Simulation summary

Crystal & Space group & Method & Density of states N(E) averaged over approximately E$_F$ ± 0.4 eV [states/eV per atom] \\
\hline
Nb$_8$CN$_5$ & C222 & PW91 & 0.420 \\